DFT results

LiBO2 (Pna21), temperature: 80 by Boltzmann equation in r2SCAN => orientation-averaged phonon thermal conductivity at 80 K from r²SCAN Boltzmann transport calculations 725.73 W m-1 K-1, lattice thermal conductivity along the least conductive direction at 80 K (BTE, r2SCAN) 630.92 W m-1 K-1, anisotropy factor κ_lat(max)/κ_lat(min) at T = 80 K from the BTE with the r2SCAN meta-GGA 1.26, ⟨Γ/ω⟩ (phonon BTE, r2SCAN, 80 K) 0.00 %, off-diagonal share of the lattice thermal conductivity at 80 K from r2SCAN Boltzmann transport 0.00 %